First-principles data

An O atom (bonded to 1 Si at 1.66 Å and 3 W at 2.12 to 2.34 Å; 2.8 Å from the defect's centre; 1.5 Å outside the electrode's outer plane) at interstitial O (1.2 Å outside the electrode's outer plane) in a stack of amorphous SiO2 between W(110) electrodes with 1.8 more O per nm² was studied in LAK ΔSCF on r2SCAN geometries (remark: atoms' shifts narrowly missed their lab check; one small model of the interface; the stack has a lower, rebuilt form; the shift's zero is unsure by a few tenths of an eV), where its O 1s XPS peak shift toward higher binding energy relative to the mean line of defect-free a-SiO2 at 3–5.5 Å from the metal equals -0.78 eV. Within HSE06 ΔSCF on r2SCAN geometries, Ga on Al's site next to N on O's site in alpha-Al2O3 (R-3c) (charge +3, atom: O with 1 N at 1.49 Å and 3 Al at 1.86 to 2.18 Å, 1.5 Å from the defect) (remark: such values missed their lab check) is found to have an O 1s XPS chemical shift relative to the defect-free host of 3.80 eV. A surface O atom (bonded to H and 2 La, and to C of the adsorbate; donating an H bond to O; 0.1 Å above the adsorbate-free surface's top heavy atom) beside intact adsorbed HCOOH on hydroxylated hexagonal La2O3(0001), with 10.0 OH per nm² (coverage 0.83 per nm²) was studied in HSE06 ΔSCF on r2SCAN+rVV10 geometries (remark: its lab check passed, but had no case like this; one of several forms of this termination; the surface is metastable, as it has a lower form; the substrate's O line converged slowly; at best metastable, as a reacted form is lower; a bond of the surface opens; a little less sure, as it converged slowly), where its O 1s core-level shift with respect to the substrate line equals 4.15 eV. An O atom (bonded to 1 Si at 1.56 Å and 1 Hf at 2.01 Å with an angle of 126°; 5.9 Å from the defect's centre; 0.1 Å into the amorphous HfO2 from the SiO2/HfO2 interface nearest the channel's upper face) at an O vacancy (charge 0; 0.9 Å into the amorphous SiO2 from the SiO2/HfO2 interface nearest the channel's upper face) in a stack of HfO2 on SiO2/Si(001) was studied in HSE06 ΔSCF (remark: atoms' shifts narrowly missed their lab check; one small model of the interface; includes a wider rearrangement of the stack; its carriers may lie in a trap of the stack's own; atoms move off their sites; a lower structure may be missing), where its ΔBE (O 1s, same atom, with defect minus without) equals 0.04 eV.